Computed values

Formula  Functional  TS Mo···C distance (bond cleavage) [Å]  Imaginary frequency of the transition state (magnitude, rigid slab) [cm-1]  q_Bader(ads) at the TS [e]  ZPE correction to Ea,fwd [eV]
the reaction MoO2(CH3)Br* → MoO2Br* + CH3* on Mo(111)  rev-vdW-DF2  2.83  152  -2.21  -0.01